First-principles data

CH3Br* → CH3* + Br* on Si-terminated ZrSi2(021) (c < a < b) / RPBE//rev-vdW-DF2 / activation energy (Ea) relative to the adsorbed reactant state 0.90 eV / saddle-point energy with respect to the gaseous reactant 0.90 eV
SiH2Cl2(a) → SiH2Cl(a) + Cl(a) on Si-terminated TaSi2(10-12) predosed to a coverage of 17.7 Ta atoms/nm², surface cell area 1.53 nm² / r²SCAN+rVV10//rev-vdW-DF2 (remark: the same calculation in rev-vdW-DF2 missed its lab check on clean surfaces' barriers; the surface itself rearranges; an adsorbed state may be short-lived; it may split as it lands; the layer has a lower arrangement that the search missed; further bonds break past the saddle) / activation energy (Ea) relative to the adsorbed reactant state 0.03 eV
elementary step Ru(CO)5* → Ru(CO)4* + CO* over Ru(0001) in the presence of 7.5 preadsorbed NH species per nm², surface cell area 1.59 nm² / RPBE//rev-vdW-DF2 (remark: a ligand is bound by another atom than usual; an adsorbed state may be short-lived; it may split as it lands; the layer has a lower arrangement that the search missed; the top lies below the separated reactants or products) / activation energy (Ea) relative to the adsorbed reactant state -0.04 eV
Al(CH3)2Cl* → Al(CH3)2* + Cl* on Al/Ni-terminated NiAl(110) with 1.2 iPr-dad per nm², 1.64 nm² cell, iPr-dad: 1,4-diisopropyl-1,4-diazabutadiene / r²SCAN+rVV10//rev-vdW-DF2 (remark: the same calculation in rev-vdW-DF2 missed its lab check on clean surfaces' barriers; the saddle has no imaginary mode on a rigid slab) / activation energy (Ea) relative to the adsorbed reactant state 0.13 eV / saddle-point energy with respect to the gaseous reactant -1.39 eV